Computed values

r2SCAN+rVV10 predicts that the reaction SiMe3* → SiMe2* + Me* (further dissociation; following SiMe3(NMe2) → SiMe3* + NMe2*; the grafted Si is bonded to three Cu of the surface) on Cu(111) surface, no adsorbates or surface termination groups (surface cell area 0.88 nm²) (remark: not checked against measurements) has a reaction energy of 0.73 eV.
PBEsol + Boltzmann transport with a constant relaxation time gives monoclinic Y5Ir2 (#15) (r2SCAN-optimized geometry with lattice parameters b < c < a) (remark: the same calculation in r2SCAN missed its lab check on Hall coefficients for a constant mean free path; a component's sign depends on the scattering that is assumed) an ordinary ⟨R_H⟩ (295 K, B → 0, orientation average) of -4.44 ×10⁻¹⁰ m³/C.
HSE06 gives orthorhombic TaOsTe4 (#31) (r2SCAN-optimized geometry with lattice parameters a < b < c) (remark: without dispersion, so weakly bound layers or chains may lie too far apart) a ballistic conductance per unit area across the (111) plane of 0.191 ×10¹⁵ S/m².
HSE06 gives an N dangling bond (backed by three Ga) with added H near the interface of Al2O3 on GaN(0001) (1.3 Å deep in GaN, interface 2, N-face (000-1) GaN/Al2O3) (remark: one site in one model) a total spin magnetisation in charge state 0 of 0.00 Bohr magnetons.
r2SCAN with half a core hole predicts that an O atom (neighbours Ga at 1.91 Å (which has 5 O), Zn at 1.94 Å (4 O), Zn at 2.07 Å (4 O), Zn at 2.22 Å (4 O); 3.93 Å from the defect) at an O vacancy (charge 0; the missing O was bonded to 3 In and 1 Ga; nearest metals Ga at 1.7 Å, In at 2.2 Å, In at 2.5 Å, In at 2.6 Å and Zn at 3.1 Å) in In-Ga-Zn oxide (amorphous, 1:3:2 metal atomic ratio) (1 eV line broadening, absolute energy scale set by the measured peak of ZnO) (remark: such values missed their lab check; a learned potential made the glass) has an oxygen K-edge photoabsorption onset (defined by σ reaching 0.25 Mb) of 532.41 eV, an E_centroid (O K-edge XAS, 528–548 eV) of 538.81 eV, an energy of the 1st of 3 peaks in the oxygen K-edge X-ray absorption spectrum of 535.3 eV, an O K-edge absorption peak energy (2nd of 3 peaks) of 543.8 eV and an O K-edge absorption peak energy (3rd of 3 peaks) of 546.3 eV.
ωB97M-V//ωB97X-D3(BJ) predicts that the gas-phase dissociation Nb(NtBu)(OH)3⁺ → Nb(OH)3⁺ + NtBu (remark: not checked against measurements) has a ΔE of dissociation at 0 K of 3.55 eV.
HSE06 at r2SCAN's lattice gives Fe on Ga's site next to interstitial H in wurtzite GaN (P63mc) (charge 0, Cs symmetry, local vibrational mode: the 2nd highest of 4, a bend or wag of H across its bond to N) a harmonic wavenumber of 868 cm^-1.
transition-state theory on r2SCAN+rVV10 predicts that the reaction Hacac → C5H7O2* + H* (by C-H scission, with further changes of bonds; Hacac = acetylacetone (enol)) on clean C54-TiSi2(001) surface (1.57 nm² surface unit cell, gas-phase pressure of 10 Pa) (remark: this method missed its lab check on sticking probabilities; the slab has a lower form; with estimated vibrations) has a log10 of the attempt frequency for reaction from the adsorbed state in s⁻¹ at 250 °C of 12.0 and a log10 k_fwd (k_fwd in s⁻¹, adsorbed reactant) at 250 °C of -0.8.